With OFR2, we obtain for MnAgCu2 intermetallic (space group R-3m) (at 15 GPa) a magnetization M of 0.00 μ_B/atom.